compound; case; functional; remark; result
adsorbed CH3CH(CH3)NH2 on Al-terminated Ni2Al3(10-11); -; rev-vdW-DF2; -; "change in zero-point vibrational energy (ZPVE) upon adsorption 0.06 eV; net charge of the adsorbed species by Bader analysis -0.13 e; ΔΦ_ads at an area of 1.21 nm² per adsorbate -0.77 eV; wavenumber of the stiffest harmonic adsorbate mode 3334 1/cm"
CH3CH(CH3)NH2 adsorbate on the Co/Si-terminated CoSi2(110) facet; -; rev-vdW-DF2; -; "change in zero-point vibrational energy (ZPVE) upon adsorption 0.07 eV; net charge of the adsorbed species by Bader analysis 0.11 e; ΔΦ_ads at an area of 1.21 nm² per adsorbate -0.91 eV; wavenumber of the stiffest harmonic adsorbate mode 3378 1/cm"
CHCCCH adsorbed on Al/Ru-terminated RuAl(110); -; rev-vdW-DF2; -; "change in zero-point vibrational energy (ZPVE) upon adsorption 0.04 eV; net charge of the adsorbed species by Bader analysis -1.44 e; ΔΦ_ads at an area of 1.01 nm² per adsorbate -0.15 eV; wavenumber of the stiffest harmonic adsorbate mode 2978 1/cm"
Al(CH3CH(CH2)CH3)2Cp adsorbed on Al/Cu-terminated η2-CuAl(001) (axes b < c < a); -; rev-vdW-DF2; an adsorbate's ring lies on the surface, and has nearly left its metal; "change in zero-point vibrational energy (ZPVE) upon adsorption -0.07 eV; net charge of the adsorbed species by Bader analysis -1.55 e; ΔΦ_ads at an area of 1.48 nm² per adsorbate -0.26 eV; wavenumber of the stiffest harmonic adsorbate mode 3075 1/cm"
MeCpH adsorbed on Al-terminated D023-ZrAl3(110); MeCpH: 1-methylcyclopentadiene; rev-vdW-DF2; -; "change in zero-point vibrational energy (ZPVE) upon adsorption 0.02 eV; net charge of the adsorbed species by Bader analysis -1.09 e; ΔΦ_ads at an area of 1.47 nm² per adsorbate 0.00 eV; wavenumber of the stiffest harmonic adsorbate mode 3101 1/cm"
HF adsorbed on Ir(100); -; rev-vdW-DF2; -; "change in zero-point vibrational energy (ZPVE) upon adsorption 0 eV; net charge of the adsorbed species by Bader analysis -0.07 e; ΔΦ_ads at an area of 1.19 nm² per adsorbate 0.49 eV; wavenumber of the stiffest harmonic adsorbate mode 3615 1/cm"
SiH3CH3 adsorbed on the (110) facet of tetragonal-phase MoSi2 terminated by molybdenum and silicon; -; rev-vdW-DF2; -; "change in zero-point vibrational energy (ZPVE) upon adsorption -0.07 eV; net charge of the adsorbed species by Bader analysis -0.39 e; ΔΦ_ads at an area of 1.25 nm² per adsorbate -0.02 eV; wavenumber of the stiffest harmonic adsorbate mode 3029 1/cm"
EtCpH on Rh(100); EtCpH: 1-ethylcyclopentadiene; rev-vdW-DF2; -; "change in zero-point vibrational energy (ZPVE) upon adsorption -0.05 eV; net charge of the adsorbed species by Bader analysis -0.18 e; ΔΦ_ads at an area of 1.16 nm² per adsorbate -0.81 eV; wavenumber of the stiffest harmonic adsorbate mode 3013 1/cm"
HfF4 adsorbate on the Hf/N-terminated HfN(100) facet; -; rev-vdW-DF2; -; "change in zero-point vibrational energy (ZPVE) upon adsorption 0.02 eV; net charge of the adsorbed species by Bader analysis -0.91 e; ΔΦ_ads at an area of 1.03 nm² per adsorbate 1.08 eV; wavenumber of the stiffest harmonic adsorbate mode 610 1/cm"
adsorbed Al(CH3)2Cl on θ-CuAl2(101) with mixed Al/Cu termination; -; rev-vdW-DF2; -; "change in zero-point vibrational energy (ZPVE) upon adsorption 0.01 eV; net charge of the adsorbed species by Bader analysis -0.21 e; ΔΦ_ads at an area of 1.41 nm² per adsorbate 0.09 eV; wavenumber of the stiffest harmonic adsorbate mode 2996 1/cm"
Al(acac)(CH3)2 adsorbed on Cu(111); acac: acetylacetonate; rev-vdW-DF2; -; "change in zero-point vibrational energy (ZPVE) upon adsorption -0.01 eV; net charge of the adsorbed species by Bader analysis 0.01 e; ΔΦ_ads at an area of 1.41 nm² per adsorbate -0.27 eV; wavenumber of the stiffest harmonic adsorbate mode 3111 1/cm"